DFT results

- YCo₂Sn (#225): GGA-PBEsol bulk modulus 136 GPa
- Ba3BSbO3 (P63/mmc): PET-OMat-S (machine-learned potential) bulk modulus 39 GPa